crystal  system  method  remark  result
non-crystalline Ga₂O₃  O atom (bonded to 3 Ga at 1.81 to 1.95 Å), sample 6, generated by quenching, no defect introduced  HSE06 on r2SCAN geometries  such values missed their lab check; a learned potential made the glass  C_Q (e²qQ/h) of ¹⁷O 4.41 MHz
amorphous 3:2:1 indium-gallium-zinc oxide  O atom (bonded to 2 In and 2 Ga; 2.72 Å from the defect) at an O vacancy (charge 0; the missing O was bonded to 1 In, 1 Ga and 2 Zn; nearest metals In at 1.7 Å, Zn at 1.9 Å, Zn at 2.2 Å, Ga at 2.6 Å and In at 3.6 Å)  r²SCAN  such values missed their lab check; a learned potential made the glass; includes a lasting rearrangement of the glass; the sign means little, as η is near 1  C_Q (e²qQ/h) of ¹⁷O -4.02 MHz; quadrupolar asymmetry 0.95
amorphous InZnO_x (In/Zn = 1/5)  O atom (bonded to 2 In and 2 Zn; 2.63 Å from the defect) at an O vacancy (charge +2; the missing O was bonded to 2 In and 2 Zn; nearest metals In at 2.2 Å, Zn at 2.2 Å, In at 2.4 Å, Zn at 2.5 Å and Zn at 3.2 Å)  HSE06 on r2SCAN geometries  such values missed their lab check; a learned potential made the glass; the structure isn't a minimum in HSE06  C_Q (e²qQ/h) of ¹⁷O 2.82 MHz
amorphous InZnO_x (In/Zn = 1/2)  O atom (bonded to 3 In; 3.82 Å from the defect) at an O vacancy with one H 4.2 Å away (charge -1; as H on metal; the missing O was bonded to 2 In and 2 Zn; the metals nearest to the vacant site are In at 1.6 Å, Zn at 2.0 Å, Zn at 2.5 Å, In at 3.1 Å and Zn at 3.3 Å)  HSE06 on r2SCAN geometries  such values missed their lab check; a learned potential made the glass; it may ionize in a larger cell; metals trap two of the electrons, and in HSE06 such forms are almost never as stable as charge +1; the sign means little, as η is near 1  C_Q (e²qQ/h) of ¹⁷O 3.71 MHz
non-crystalline In₂O₃  O atom (bonded to 3 In; 2.92 Å from the defect) at an O vacancy with one H 3.8 Å away (charge -1; as H on metal; the missing O was bonded to 3 In; the metals nearest to the vacant site are In at 1.8 Å, In at 1.9 Å, In at 2.2 Å, In at 3.5 Å and In at 3.5 Å)  LAK on r2SCAN geometries  such values missed their lab check; a learned potential made the glass; it may ionize in a larger cell; metals trap two of the electrons, and in HSE06 such forms are almost never as stable as charge +1  C_Q (e²qQ/h) of ¹⁷O 4.80 MHz
amorphous InGaO_x (In/Ga = 1/5)  O atom (bonded to 1 In and 2 Ga at 1.81 to 2.31 Å), sample 6, generated by quenching, no defect introduced  HSE06 on r2SCAN geometries  such values missed their lab check; a learned potential made the glass  C_Q (e²qQ/h) of ¹⁷O 5.04 MHz
amorphous GaZnO_x (Ga/Zn = 2/1)  O atom (bonded to 2 Ga and 1 Zn; 3.76 Å from the defect) at an O vacancy holding two H (charge 0; as two H on metals; the missing O was bonded to 2 Ga and 2 Zn; nearest metals Ga at 2.2 Å, Ga at 2.4 Å, Zn at 2.5 Å, Zn at 2.6 Å and Ga at 3.6 Å)  LAK on r2SCAN geometries  such values missed their lab check; a learned potential made the glass; the sign means little, as η is near 1  C_Q (e²qQ/h) of ¹⁷O -4.16 MHz
amorphous Ga-Zn oxide (Ga:Zn = 1:1)  O atom (bonded to 2 Ga and 1 Zn; 3.21 Å from the defect) at interstitial H (charge -1; as H on metal; nearest metals Zn at 1.6 Å, Zn at 1.8 Å, Ga at 2.9 Å, Zn at 3.2 Å and Zn at 3.3 Å)  r²SCAN  such values missed their lab check; a learned potential made the glass; usually not the lowest form at this charge  C_Q (e²qQ/h) of ¹⁷O 5.41 MHz; quadrupolar asymmetry 0.23
amorphous 2:3:1 indium-gallium-zinc oxide  O atom (bonded to 1 In, 1 Ga and 1 Zn; 2.84 Å from the defect) at interstitial H (charge -1; as H on metal; nearest metals In at 1.7 Å, Zn at 2.7 Å, Zn at 2.9 Å, Ga at 3.3 Å and Ga at 3.8 Å)  HSE06 on r2SCAN geometries  such values missed their lab check; a learned potential made the glass; usually not the lowest form at this charge; includes a lasting rearrangement of the glass  C_Q (e²qQ/h) of ¹⁷O 4.69 MHz
amorphous GaZnO_x (Ga/Zn = 1/2)  O atom (bonded to 1 Ga and 3 Zn at 1.90 to 2.19 Å), sample 3, generated by quenching, no defect introduced  HSE06 on r2SCAN geometries  such values missed their lab check; a learned potential made the glass  C_Q (e²qQ/h) of ¹⁷O 3.15 MHz
amorphous In-Ga-Zn oxide (In:Ga:Zn = 1:4:1)  O atom (bonded to 3 Ga; 3.43 Å from the defect) at interstitial H (charge +1; as a hydroxyl; nearest metals Ga at 2.4 Å, Ga at 2.4 Å, Ga at 2.8 Å, Zn at 3.0 Å and Ga at 3.1 Å)  LAK on r2SCAN geometries  such values missed their lab check; a learned potential made the glass  C_Q (e²qQ/h) of ¹⁷O 5.84 MHz
amorphous InGaO_x (In/Ga = 1/1)  O atom (bonded to 2 In and 1 Ga; 2.83 Å from the defect) at an O vacancy holding two H (charge 0; as two H on metals; the missing O was bonded to 2 In and 2 Ga; nearest metals Ga at 2.2 Å, Ga at 2.2 Å, In at 2.3 Å, In at 2.8 Å and In at 3.4 Å)  HSE06 on r2SCAN geometries  such values missed their lab check; a learned potential made the glass  C_Q (e²qQ/h) of ¹⁷O 5.84 MHz
amorphous 4:1:1 indium-gallium-zinc oxide  O atom (bonded to 2 In and 1 Zn; to 3 In and 1 Zn without the defect; 1.96 Å from the defect) at interstitial H (charge +1; as a hydroxyl; nearest metals Zn at 2.3 Å, Ga at 2.5 Å, In at 2.6 Å, In at 3.4 Å and In at 3.4 Å)  r²SCAN  such values missed their lab check; a learned potential made the glass; includes a lasting rearrangement of the glass  C_Q (e²qQ/h) of ¹⁷O 3.08 MHz; quadrupolar asymmetry 0.23
amorphous 5:1:3 indium-gallium-zinc oxide  O atom (bonded to 4 In; 2.70 Å from the defect) (the lower in coupling of 2 such) at an O vacancy holding one H (charge -1; as H on metal; the missing O was bonded to 4 In; nearest metals In at 1.8 Å, In at 1.9 Å, In at 2.1 Å, In at 2.8 Å and Ga at 3.7 Å)  LAK on r2SCAN geometries  such values missed their lab check; a learned potential made the glass; it may ionize in a larger cell; metals trap two of the electrons, and in HSE06 such forms are almost never as stable as charge +1  C_Q (e²qQ/h) of ¹⁷O -3.45 MHz
amorphous 1:3:6 indium-gallium-zinc oxide  O atom (bonded to 1 In, 1 Ga and 1 Zn at 1.82 to 2.21 Å), sample 6, generated by quenching, no defect introduced  HSE06 on r2SCAN geometries  such values missed their lab check; a learned potential made the glass  C_Q (e²qQ/h) of ¹⁷O 3.76 MHz
amorphous InGaO_x (In/Ga = 2/1)  O atom (bonded to 2 In and 1 Ga at 1.89 to 2.04 Å), sample 6, generated by quenching, no defect introduced  r²SCAN  such values missed their lab check; a learned potential made the glass  C_Q (e²qQ/h) of ¹⁷O 5.68 MHz; quadrupolar asymmetry 0.29
amorphous 2:1:3 indium-gallium-zinc oxide  O atom (bonded to 1 In and 3 Zn; 3.31 Å from the defect) at an O vacancy (charge +2; the missing O was bonded to 2 In and 1 Zn; nearest metals Zn at 2.3 Å, In at 2.3 Å, In at 2.8 Å, In at 3.1 Å and In at 3.2 Å)  LAK on r2SCAN geometries  such values missed their lab check; a learned potential made the glass  C_Q (e²qQ/h) of ¹⁷O -1.50 MHz
amorphous InGaO_x (In/Ga = 1/2)  O atom (bonded to 1 In and 2 Ga; 2.33 Å from the defect) at an O vacancy holding two H (charge +2; as one H on metal and a hydroxyl; the missing O was bonded to 2 In and 1 Ga; nearest metals Ga at 1.9 Å, In at 2.7 Å, Ga at 3.0 Å, Ga at 3.2 Å and In at 3.4 Å)  r²SCAN  such values missed their lab check; a learned potential made the glass  C_Q (e²qQ/h) of ¹⁷O 4.54 MHz; quadrupolar asymmetry 0.17
amorphous 5:1:6 indium-gallium-zinc oxide  O atom (of a hydroxyl; neighbours In at 2.06 Å (which has 6 O), In at 2.42 Å (5 O); H at 0.983 Å; 0.98 Å from the defect) at interstitial H (charge +1; as a hydroxyl; nearest metals Ga at 2.4 Å, In at 2.6 Å, Zn at 2.9 Å, In at 3.1 Å and In at 3.2 Å)  LAK on r2SCAN geometries  such values missed their lab check; a learned potential made the glass; the sign means little, as η is near 1  C_Q (e²qQ/h) of ¹⁷O -5.50 MHz; quadrupolar asymmetry 0.97
amorphous GaZnO_x (Ga/Zn = 5/1)  O atom (bonded to 2 Ga and 1 Zn at 1.83 to 1.95 Å) (the lower in coupling of 2 such), sample 8, generated by quenching, no defect introduced  HSE06 on r2SCAN geometries  such values missed their lab check; a learned potential made the glass  C_Q (e²qQ/h) of ¹⁷O 4.65 MHz
amorphous 1:2:1 indium-gallium-zinc oxide  O atom (bonded to 2 Ga and 1 Zn; 3.46 Å from the defect) at interstitial H (charge +1; as a hydroxyl; nearest metals Ga at 2.4 Å, Ga at 2.5 Å, In at 2.6 Å, Ga at 2.7 Å and In at 3.0 Å)  HSE06 on r2SCAN geometries  such values missed their lab check; a learned potential made the glass  C_Q (e²qQ/h) of ¹⁷O 4.92 MHz
amorphous GaZnO_x (Ga/Zn = 1/5)  O atom (bonded to 4 Zn; 3.17 Å from the defect) at an O vacancy holding one H (charge -1; as H on metal; the missing O was bonded to 1 Ga and 3 Zn; nearest metals Ga at 1.6 Å, Zn at 1.7 Å, Zn at 2.1 Å, Zn at 2.2 Å and Zn at 3.0 Å)  r²SCAN  such values missed their lab check; a learned potential made the glass; it may ionize in a larger cell; metals trap two of the electrons, and in HSE06 such forms are almost never as stable as charge +1  C_Q (e²qQ/h) of ¹⁷O -1.94 MHz; quadrupolar asymmetry 0.60
amorphous InZnO_x (In/Zn = 5/1)  O atom (bonded to 1 In and 3 Zn; 3.31 Å from the defect) at an O vacancy with one H 3.4 Å away (charge -1; as H on metal; the missing O was bonded to 3 In and 1 Zn; the metals nearest to the vacant site are In at 1.7 Å, In at 2.0 Å, In at 2.4 Å, In at 2.5 Å and Zn at 3.7 Å)  r²SCAN  such values missed their lab check; a learned potential made the glass; the structure isn't a minimum in HSE06; it may ionize in a larger cell; metals trap two of the electrons, and in HSE06 such forms are almost never as stable as charge +1  C_Q (e²qQ/h) of ¹⁷O 2.29 MHz; quadrupolar asymmetry 0.66
amorphous In-Ga oxide (In:Ga = 3:1)  O atom (bonded to 3 In and 1 Ga at 1.98 to 2.28 Å), defect-free, quenched sample 5  r²SCAN  such values missed their lab check; a learned potential made the glass; the sign means little, as η is near 1  C_Q (e²qQ/h) of ¹⁷O -1.56 MHz; quadrupolar asymmetry 0.92